[DFT (PBE)] ordered Hf0.5Zr0.5 in C2/m: density of states within about 0.4 eV of the Fermi level = 1.016 states/eV per atom, Drude plasma energy (mean over directions) = 3.945 eV, resistivity times mean free path, ρλ (mean over directions) = 14.27 10⁻¹⁶ Ω m², energy of mixing from Hf and Zr in the P63/mmc structure = 3.141 meV/atom
[DFT (PBEsol)] MoAl5 in R-3c, Nb substituting for Mo, 1 in 8: density of states within about 0.4 eV of the Fermi level = 0.236 states/eV per atom
[DFT (PBEsol)] Ba2CaTa3O9 in P-3m1: density of states within about 0.4 eV of the Fermi level = 0.228 states/eV per atom, energy of mixing from BaTaO3 and CaTaO3 in the Pm-3m structure = 4.939 meV/atom
[DFT-LDA] Si3C in P3m1, N_C, 1 of 9 replaced: density of states within about 0.4 eV of the Fermi level = 0.233 states/eV per atom